r²SCAN+rVV10 predicts that the (0001) facet of InSbTe2 (R3m) has a specific surface energy of 0.26 J m⁻².
r²SCAN+rVV10 predicts that the (01-12) surface of AlGeP (P3m1) (remark: may be polar) has a specific surface energy of 1.31 J m⁻².
DFT (r2SCAN) predicts that the (001) facet of Pb3TiO5 (Pmmn) has a specific surface energy of 0.21 J m⁻².
DFT (r2SCAN) predicts that the (101) facet of Sc2Ti2N3 (C2/m) has a specific surface energy of 1.44 J m⁻².